DFT results

Formula & System & Theory & Remark & log10 of the number of barrier crossings per second per free site from the gas at 1 Torr, 300 °C & log10 of the number of barrier crossings per second per free site from the gas at 1 Torr, 400 °C & log10 of the rate constant in s⁻¹ from the adsorbed state at 100 °C & log10 of the rate constant in s⁻¹ from the adsorbed state at 200 °C & log10 of the rate constant in s⁻¹ from the adsorbed state at 300 °C & log10 of the rate constant in s⁻¹ from the adsorbed state at 400 °C \\
\hline
α-cristobalite SiO2(101) with 4.9 single silanols per nm² & reaction O-AlMe2* + NH3 → O-AlMe(NH2)* + CH4 (co-reactant's ligand exchange; following O-H* + AlMe3 → O-AlMe2* + CH4; the grafted Al is bonded to one O and one OH of the surface), 1.63 nm² cell & transition-state theory on r²SCAN+rVV10 & this method missed its lab check on barriers & 3.6 & 3.5 & 1.4 & 3.5 & 4.9 & 5.8 \\